Mg2RhAl3 (space group #194), (10-10) facet, t_film = 13.6 Å; mTASK; near-Fermi-level density of states (DOS, window half-width ≈ 0.2 eV): 0.360 states/eV per atom
CaRhFeAsP (space group #5); PBEsol; near-Fermi-level density of states (DOS, window half-width ≈ 0.4 eV): 0.586 states/eV per atom; ΔE_mix vs. I-4m2 CaRhFeP2 and I-4m2 CaRhFeAs2: -1.400 meV atom⁻¹
PdPt5B4 (space group #5); HSE06; formation energy per atom: -0.33 eV/atom
TaRh2Al (space group #123); HSE03; theoretical energy band gap: 0.00 eV
Ti5Co6Ni (space group #12), neutral cobalt antisite on the titanium site (Co_Ti) (site 1 of 3), 24-site supercell; PBEsol; near-Fermi-level density of states (DOS, window half-width ≈ 0.4 eV): 0.902 states/eV per atom; electron spin polarization in an energy window around E_F: -13.12 %; net spin magnetic moment per cell: 1.522 μB; max. atomic spin moment m_s: 0.915 μB
Ba3In4Ge2 (space group #12), (010) facet, t_film = 7.1 Å; PBEsol; mean nearest-neighbor separation: 2.934 Å; geometric slab thickness excluding atomic radii: 5.291 Å; separation of the closest pair of atoms: 2.674 Å
MgSi2O5 (space group Cmcm), (001) surface, 9.6 Å film; HSE12s; theoretical smallest direct gap: 5.606 eV
Ba2Au3AgGa4 (space group #21), lanthanum atom occupying a barium lattice site (La_Ba), on 1 of 6 sublattice sites; HSE06; near-Fermi-level density of states (DOS, window half-width ≈ 0.4 eV): 0.456 states/eV per atom
TaWN (space group #129), (100) facet, t_film = 6.1 Å; rev-vdW-DF2; near-Fermi-level density of states (DOS, window half-width ≈ 0.2 eV): 0.711 states/eV per atom
HgSn3SbAs (space group #11), (100) facet, t_film = 8.7 Å; BLYP; near-Fermi-level density of states (DOS, window half-width ≈ 0.2 eV): 0.365 states/eV per atom
Hf3Al2 (space group #136), (100) facet, t_film = 15.0 Å; HSE06 (remark: doubtful: it includes the strain energy of another functional's geometry); γ_surf: 2.13 J/m^2
ZrNiCuAl (space group #164), mercury atom occupying an aluminum lattice site (Hg_Al) (next to 6 Ni), on 1 of 8 sublattice sites; rMS-RPBEl (remark: doubtful: it includes the strain energy of another functional's geometry); ΔE_sub: 1.53 eV
diamond cubic Si (space group Fd-3m), Fe substituting for Si, 1 in 32; evGW0@PBEsol; theoretical width of the largest electronic gap close to E_F: 0.492 eV; theoretical E_gap (HOMO-LUMO): 0.492 eV; vs experiment: undoped Si (diamond structure, Fd-3m): band gap = 1.1 eV (0 K)
CaCo2Sb2 (space group #139), (100) facet, t_film = 8.5 Å; optPBE-vdW; near-Fermi-level density of states (DOS, window half-width ≈ 0.2 eV): 0.863 states/eV per atom; electron spin polarization in an energy window around E_F: -33.06 %; max. atomic spin moment m_s: 1.265 μB
Y2Pd6Si (space group R-3m); SOGGA11; near-Fermi-level density of states (DOS, window half-width ≈ 0.4 eV): 0.359 states/eV per atom
Cd3Zn2S2Te3 (space group #160), (11-20) facet, t_film = 6.4 Å; GAM; electron affinity (EA): 3.73 eV